DFT results

Crystal  Case  Theory  Average C–C bond length over 3 bonds to the defect C [Å]  Average distance between the defect F atom and 2 neighboring Si atoms [Å]
4H-carborundum  fluorine–carbon complex (FC–CSi), 4H polytype, charge +3, Cs symmetry  PBEsol at r²SCAN's lattice  1.516  1.960